Calculated properties

Formula, Space group, Theory, Remark, Result
CsLuScF7, #38, GGA-PBEsol, without LO-TO splitting, highest zone-center phonon frequency 506 cm⁻¹
Ag3TeSe3Br, #160, HSE06 hybrid DFT, -, formation energy -0.23 eV per atom